First-principles data

Compound	Space group	System	Method	Remark	Result
m-HfO$_2$	-	Mo at an interstitial site (Mo$_{\mathrm{i}}$), total magnetic moment 1 μB for q = -3 and 0 μB for q = -4	DD-r²SCAN	one charge is never the lowest (negative U)	(4-/3-) defect level above the top of the valence band 6.16 eV; (4-/3-) defect level below the bottom of the conduction band 0.42 eV
GaAl7N8	Cm	Pt on Al's site, an ordered alloy, on the 2a site with 4 N neighbours at a mean 1.90 Å	DD-RSH-CAM	spin-orbit coupling matters here, and is left out; less sure for a partly filled d or f shell	(+/2+) defect level above the top of the valence band 0.87 eV; (+/2+) defect level below the bottom of the conduction band 5.12 eV; (0/+) defect level above the top of the valence band 1.83 eV; (0/+) defect level below the bottom of the conduction band 4.16 eV; (-/0) defect level above the top of the valence band 3.33 eV; (-/0) defect level below the bottom of the conduction band 2.66 eV
tetragonal ZrO$_2$	P4$_2$/nmc	Pd-on-Zr substitution (PdZr)	DFT-HSE06	less sure for a partly filled d or f shell; an unsure finite-size correction; the host's gap may be too narrow	(2+/6+) defect level above the top of the valence band 0.76 eV; (2+/6+) defect level below the bottom of the conduction band 4.98 eV
H_Se point defect in suspended monolayer 1T-PtSe$_2$	-	-	dielectric-dependent range-separated hybrid r²SCAN	such values missed their lab check	(0/+) defect level above the top of the valence band 0.85 eV; (0/+) defect level below the bottom of the conduction band 1.62 eV; (+1/0) charge transition level relative to the vacuum level -5.59 eV; (-/0) defect level above the top of the valence band 1.60 eV; (-/0) defect level below the bottom of the conduction band 0.88 eV; (0/-1) charge transition level relative to the vacuum level -4.85 eV